Simulation summary

[transition-state theory on r²SCAN+rVV10 (no better than guessing on published processes)] clean Ru(0001) vs. hydroxylated m-ZrO₂(-111) with 4.5 bridging OH/nm², initial uptake of bis(ethylcyclopentadienyl)ruthenium after the inhibitor acetylacetone (enol) (100 Pa; a layer with a one-molecule gap in each cell wherever it stays), precursor partial pressure 10 Pa (remark: this method missed its lab check on sticking probabilities; first steps on ideal surfaces, not a film's selectivity; this approach missed its lab check on selectivity; uptake on Ru(0001) may be too high; uptake on ZrO2 may be too low): log10 of the uptake rate ratio of Ru(0001) to ZrO₂ at 150 °C = 20.6, log10 of the uptake rate ratio of Ru(0001) to ZrO₂ at 250 °C = 17.6, log10 of the uptake rate ratio of Ru(0001) to ZrO₂ at 350 °C = 15.3